Calculated properties

Formula; System; Functional; r_Ir–C (breaking bond) [Å]; MBO(Ir–C) for the breaking bond; r_H–O (breaking bond) [Å]; MBO(H–O) for the breaking bond; Forming Ir–O bond length [Å]; Mayer bond order of the incipient Ir···O bond
transition state of the gas-phase protolysis Ir(CH2CHCHCH2)Cp + HCOOH → Ir(CH2CHCHCH2)(HCOO) + CpH; singlet-state reaction; ωB97X-D3(BJ); 2.28; 0.91; 1.26; 0.42; 2.13; 0.37